Simulation summary

1. gaseous GaF3(OMe2), name: (dimethyl ether)trifluorogallium: binary-encounter-Bethe (BEB) theory on Hartree-Fock orbitals with an ωB97M-V threshold (remark: not checked against measurements) maximum total ionisation cross section by electron impact 11.5 Å², electron energy E_max at peak ionization cross section 106 eV
2. gaseous GeH3Br, name: bromogermane: binary-encounter-Bethe (BEB) theory on Hartree-Fock orbitals with an ωB97M-V threshold (remark: not checked against measurements) maximum total ionisation cross section by electron impact 8.83 Å², electron energy E_max at peak ionization cross section 60 eV
3. gaseous SiH3(SMe), name: (methanethiolato)silane: binary-encounter-Bethe (BEB) theory on Hartree-Fock orbitals with an ωB97M-V threshold (remark: not checked against measurements) maximum total ionisation cross section by electron impact 10.9 Å², electron energy E_max at peak ionization cross section 64 eV
4. gaseous TaO, name: tantalum monoxide: binary-encounter-Bethe (BEB) theory on Hartree-Fock orbitals with an ωB97M-V threshold (remark: not checked against measurements; Hartree-Fock's electronic state may differ from DFT's) maximum total ionisation cross section by electron impact 6.60 Å², electron energy E_max at peak ionization cross section 64 eV
5. gaseous ZnMe2(NMe3), name: dimethyl(trimethylamine)zinc: binary-encounter-Bethe (BEB) theory on Hartree-Fock orbitals with an ωB97M-V threshold (remark: not checked against measurements) maximum total ionisation cross section by electron impact 19.3 Å², electron energy E_max at peak ionization cross section 78 eV
6. gaseous Sn(OtBu)3, name: tris(tert-butoxo)tin: binary-encounter-Bethe (BEB) theory on Hartree-Fock orbitals with an ωB97M-V threshold (remark: not checked against measurements) maximum total ionisation cross section by electron impact 38.5 Å², electron energy E_max at peak ionization cross section 79 eV
7. gaseous TiF3(OH), name: trifluoro(hydroxo)titanium: binary-encounter-Bethe (BEB) theory on Hartree-Fock orbitals with an ωB97M-V threshold (remark: not checked against measurements; Hartree-Fock's electronic state may differ from DFT's) maximum total ionisation cross section by electron impact 7.09 Å², electron energy E_max at peak ionization cross section 118 eV
8. gaseous Ni(EtCp)2, name: bis(ethylcyclopentadienyl)nickel: binary-encounter-Bethe (BEB) theory on Hartree-Fock orbitals with an ωB97M-V threshold (remark: not checked against measurements; Hartree-Fock's electronic state may differ from DFT's) maximum total ionisation cross section by electron impact 34.0 Å², electron energy E_max at peak ionization cross section 77 eV
9. gaseous AlH(NMe2)2, name: bis(dimethylamido)hydridoaluminium: binary-encounter-Bethe (BEB) theory on Hartree-Fock orbitals with an ωB97M-V threshold (remark: not checked against measurements) maximum total ionisation cross section by electron impact 18.7 Å², electron energy E_max at peak ionization cross section 74 eV
10. gaseous BH(OiPr), name: hydrido(isopropoxo)boron: binary-encounter-Bethe (BEB) theory on Hartree-Fock orbitals with an ωB97M-V threshold (remark: not checked against measurements) maximum total ionisation cross section by electron impact 11.3 Å², electron energy E_max at peak ionization cross section 78 eV
11. gaseous GaCl2(NEt2), name: dichloro(diethylamido)gallium: binary-encounter-Bethe (BEB) theory on Hartree-Fock orbitals with an ωB97M-V threshold (remark: not checked against measurements) maximum total ionisation cross section by electron impact 20.9 Å², electron energy E_max at peak ionization cross section 76 eV
12. gaseous Te(NMe2), name: (dimethylamido)tellurium: binary-encounter-Bethe (BEB) theory on Hartree-Fock orbitals with an ωB97M-V threshold (remark: not checked against measurements; its ionization threshold is unsure) maximum total ionisation cross section by electron impact 13.0 Å², electron energy E_max at peak ionization cross section 64 eV